DFT results

Crystal  Symmetry  System  Method  Remark  Conduction band minimum below the vacuum level [eV]
(110) LiMnF₄ surface  P2₁/c, monoclinic  8.5 Å thick  r2SCAN+rVV10  -  5.41
(0001) CdO surface  P6₃/mmc, hexagonal  4.7 Å thick  HSE12  doubtful: this k-mesh is coarse for a metal  3.97
(100) Cs₂UO₄ surface  I4/mmm, tetragonal  8.7 Å thick  r2SCAN meta-GGA  -  2.01
(100) TaAsO₅ surface  P4/n, tetragonal  13.3 Å thick  GGA-PBEsol  -  5.23
(101̄0) rhombohedral NaN₃ surface  -  5.3 Å thick  rMS-RPBEl  -  1.96
(010) ordered ZnS₀.₂₅Se₀.₇₅ surface  Cm, monoclinic  9.8 Å thick  HSE06 hybrid DFT  -  3.45
(110) Pb₂CdSeTe₂ surface  C2/m, monoclinic  8.3 Å thick  vdW-DF3-opt2  -  3.80
ZrPtSSe₃  Pm, monoclinic  two-dimensional crystal, 3 monolayers  rVV10  doubtful  5.00
Cd2ZnS2Te  Imm2  (100) surface, 8.3 Å film  r2SCAN meta-GGA  -  3.89
BeZn4S5  R3m  (11-20) surface, 5.6 Å film  r2SCAN meta-GGA  -  3.49
(100) CdSnZn₂Te₄ surface  I4̄, tetragonal  16.3 Å thick  HSE06 hybrid DFT  -  4.07
(112̄0) CoAs₂O₆ surface  P3̄1m, trigonal  4.8 Å thick  HSE06 hybrid DFT  not the ground state  5.10
(010) ordered Sn₀.₅Ge₀.₅Te surface  Cm, monoclinic  6.4 Å thick  HISS  -  4.21
(112̄0) Cs₂PtF₆ surface  P3̄m1, trigonal  12.4 Å thick  TM  -  3.42
Sb₂S₃  P2₁/c, monoclinic  two-dimensional crystal, layer count 1  HISS  -  3.27
ZrSnS4  C2/m  sheet, 2 layers  r2SCAN+rVV10  -  5.38